Computed values

crystal  system  theory  remark  thermochemical threshold energy at 0 K [eV]
dissociative attachment of a free electron to YH2(NH2) (gas phase, products YH(NH2)⁻ and H)  -  r²SCAN-D4//ωB97X-D3(BJ)  not checked against measurements  2.35
gas-phase ion-pair formation e⁻ + Ag(CNMe) → Ag⁺ + CNMe⁻ (as loosely held pieces) + e⁻  CNMe: methyl isocyanide  CCSD(T)//ωB97X-D3(BJ)  not checked against measurements  8.01
reaction ZrCl4(OH2)(g) + e⁻ → ZrCl3(OH2)⁺(g) + Cl⁻(g) + e⁻  -  r²SCAN-D4//ωB97X-D3(BJ)  not checked against measurements  7.60
gas-phase reaction e + S(O)H → SO + H⁺ + 2e  -  PBE0-D3(BJ)//ωB97X-D3(BJ)  not checked against measurements  16.08
the gas-phase dissociative electron attachment e⁻ + HNC → CN⁻ + H  parent molecule: hydrogen isocyanide  r²SCAN-D4//ωB97X-D3(BJ)  not checked against measurements  0.91
the gas-phase dissociative ionization e⁻ + CH2OMe → CH3OCH + H⁺ + 2 e⁻  parent molecule: methoxymethyl radical  PBE0-D3(BJ)//ωB97X-D3(BJ)  not checked against measurements  17.23
gas-phase dissociative electron attachment e⁻ + acnac → CH3NCCHC(O)CH3 + CH3⁻  parent molecule: the neutral radical of the 4-methylamino-3-penten-2-onato ligand  B2GP-PLYP-D3(BJ)//ωB97X-D3(BJ)  not checked against measurements  1.44
the gas-phase dissociative electron attachment e⁻ + Htfac → CF3C(OH)CHC(O)CH2⁻ (rearranged) + H  parent molecule: trifluoroacetylacetone (enol)  r²SCAN-D4//ωB97X-D3(BJ)  not checked against measurements  1.02